Formula & Symmetry & Theory & Result \\
\hline
BaSrCoF6 & P-31c & hybrid DFT (HSE06) & calculated energy band gap 5.25 eV \\
Ba3SrSb2O9 & P-1 & DFT (r2SCAN) & VB1–VB2 splitting 0.00 eV \\
PbGaBrCl4 & C2/m & r2SCAN+rVV10 shifted to the HSE06 gap & refractive index along the b axis at 589 nm 1.83; n(589 nm) at 24° from the a axis 1.88; refractive index (589 nm, 47° from c) 1.92 \\
Na2Ni2B12O21 & C2/c & r2SCAN+U & stiffness matrix element C11 88.3 GPa; stiffness matrix element C12 50.9 GPa; stiffness matrix element C13 29.1 GPa; stiffness matrix element C22 96.4 GPa; stiffness matrix element C23 18.1 GPa; stiffness matrix element C33 198 GPa \\
Y2NiPt4Al3 & P-4m2 & DFT (r2SCAN) & number of 3p electrons per aluminum atom in filled states 2.3; centre of gravity of the occupied Al 3p states with respect to the Fermi energy -3.64 eV \\
Rb2WBr5Cl & Fmm2 & r2SCAN+U+rVV10 & electric field gradient Vzz at Cl 11.3 ×10²¹ V/m²; quadrupole asymmetry parameter for chlorine 0.54; absolute value of eQV_zz/h at the chlorine nucleus 22.2 MHz; highest pure quadrupole resonance frequency of chlorine 11.6 MHz \\
Sr6Ag3Au & P21/m & DFT (r2SCAN) & calculated energy band gap 0.00 eV \\
ZrMnGa & Imma & DFT (r2SCAN) & optical dielectric constant (real part, 633 nm) 0.75; imaginary dielectric function ε2(633 nm) 18 \\
ScCoAl4 & Pmma & DFT (r2SCAN) & rigidity modulus 76.8 GPa; Young's modulus E 187 GPa; Poisson ratio 0.22; calculated density 3.70 g/cc; bulk modulus of elasticity 110 GPa; universal anisotropy index A^U 0.24 \\
BaAgZnSn2 & I-4m2 & DFT (r2SCAN) & number of 5p electrons per barium atom in filled states 6.0; centre of gravity of the occupied Ba 5p states with respect to the Fermi energy -13.80 eV; number of 4d electrons per silver atom in filled states 9.8; centre of gravity of the occupied Ag 4d states with respect to the Fermi energy -5.05 eV; number of 3d electrons per zinc atom in filled states 10; centre of gravity of the occupied Zn 3d states with respect to the Fermi energy -7.52 eV \\
La5InSn3 & P63/mcm & DFT (r2SCAN) & number of 5d electrons per lanthanum atom in filled states 2.1; centre of gravity of the occupied La 5d states with respect to the Fermi energy -1.52 eV; number of 4f electrons per lanthanum atom in filled states 0.1; centre of gravity of the occupied La 4f states with respect to the Fermi energy -0.97 eV; number of 5s electrons per indium atom in filled states 1.2; centre of gravity of the occupied In 5s states with respect to the Fermi energy -5.25 eV \\
C5H4N2O4Zn & P21/c & r2SCAN+rVV10 & stiffness matrix element C46 -3.7 GPa \\